DFT results

Q: What does r²SCAN give for CoIr [P-3m1]?
A: The cell volume per atom is 12.8 Å3/atom.